Simulation summary

r2SCAN+rVV10 gives a (100) slab of AsS<sub>3</sub>Sc<sub>3</sub> (I4<sub>1</sub>32) a semilocal ionization energy of 4.98 eV and an E<sub>vac</sub> − E<sub>CBM</sub> (semilocal DFT) of 4.65 eV.
r2SCAN+rVV10 predicts that a (110) slab of O<sub>5</sub>V<sub>2</sub> (P4<sub>2</sub>/m) has a semilocal ionization energy of 8.59 eV and an E<sub>vac</sub> − E<sub>CBM</sub> (semilocal DFT) of 6.93 eV. Experiment gives O5V2 (Pmmn) an electron affinity of 6.46 eV.
r2SCAN predicts that the (010) surface of CaY2O4 (Pnma) (atoms: as cut) has a semilocal ionization energy of 4.73 eV and an E<sub>vac</sub> − E<sub>CBM</sub> (semilocal DFT) of 0.48 eV.
r2SCAN+rVV10 predicts that the (10-10) surface of wurtzite BeTe (P63mc) (against: CdTe) has a semilocal ionization energy of 5.34 eV and an E<sub>vac</sub> − E<sub>CBM</sub> (semilocal DFT) of 2.82 eV.